{"compound": "Sn2V2STe7", "space_group": "P3m1", "method": "PBEsol+DMFT", "largest lasting magnetic moment of any d shell in the paramagnetic regime [Bohr magnetons]": 0.829, "max. instantaneous d moment [Bohr magnetons]": 2.015, "quasiparticle mass renormalisation": 1.459}
{"compound": "PtFe2W", "space_group": "I-4m2, tetragonal", "method": "DFT (r2SCAN)", "remark": "doubtful", "formation energy from the elements [eV/atom]": -0.02}
{"compound": "SnPb4S3Se2", "space_group": "I4/mmm, tetragonal", "system": "-2% axial strain in the [110] direction", "method": "N12", "energy difference ΔE with respect to the unstrained lattice [meV per atom]": 4.842, "uniaxial stress σ (positive in tension) [GPa]": -2.829}
{"compound": "Mg4La3Sr", "space_group": "P4/mmm, tetragonal", "method": "DFT (LDA)", "calculated energy gap [eV]": 0.00}
{"compound": "Sc2Si4O11", "space_group": "P-1, triclinic", "system": "under an applied pressure of 6 GPa", "method": "DD-RSH-CAM", "calculated energy gap [eV]": 8.30}
{"compound": "ordered GaSe0.5S0.5", "space_group": "P21/m, monoclinic", "method": "MACE-MPA-0+D3(BJ) (machine-learned potential)", "energy per atom referenced to the P2/m atomic arrangement [meV per atom]": -3.913}
{"compound": "C11H13ClN2O", "space_group": "P-1, triclinic", "system": "+1% axial strain in the [100] direction", "method": "rVV10", "remark": "doubtful", "me* [m0]": 5.09}
{"compound": "stannite ZnAg2SiSe4", "system": "(001) in-plane biaxial strain of -0.5%", "method": "rev-vdW-DF2", "calculated energy gap [eV]": 0.28}
{"compound": "CdHgZn3Se5", "space_group": "Imm2", "system": "+1% biaxial strain in the (001) plane", "method": "DFT (r2SCAN)", "calculated minimum vertical band gap [eV]": 0.933}
{"compound": "CuRbGe2", "space_group": "P42/mmc, tetragonal", "method": "AM05", "V/N [Å^3/atom]": 45.4}
{"compound": "ordered SnS1.5Se0.5", "space_group": "P3m1, trigonal", "system": "(0001) in-plane biaxial strain of +1%", "method": "HSE06@PBE", "calculated minimum vertical band gap [eV]": 1.876}
{"compound": "Al2Co3Ta3", "space_group": "R32, rhombohedral", "method": "MACE-MPA-0 (machine-learned potential)", "C44 [GPa]": 44.79, "VRH Poisson's ratio": 0.403, "longitudinal wave speed cL in a polycrystal [km s⁻¹]": 4.870, "isotropic aggregate VS [km s⁻¹]": 1.964, "Debye temperature from elastic constants [K]": 271.3}
{"compound": "SnGd4PTe2", "space_group": "P2/m, monoclinic", "method": "DFT (LDA)", "D(E) averaged from about 0.2 eV below to about 0.2 eV above EF [states/eV per atom]": 1.355, "near-EF spin polarization [%]": -77.58, "largest single-site spin moment (m_max) [Bohr magnetons]": 6.896}
{"compound": "GaIn2Se2S", "space_group": "P3m1, trigonal", "method": "SevenNet-l3i5+D3(BJ) (machine-learned potential)", "remark": "without LO-TO splitting", "ω_max(Γ) [cm⁻¹]": 278}
{"compound": "Ga3InNAs3", "space_group": "P3m1, trigonal", "method": "rMGGAC", "D(E) averaged from about 0.2 eV below to about 0.2 eV above EF [states/eV per atom]": 0.090}
{"compound": "ErCsO2", "space_group": "R-3m, rhombohedral", "method": "r2SCAN-L", "magnetic moment per atom [μB/atom]": 0.75}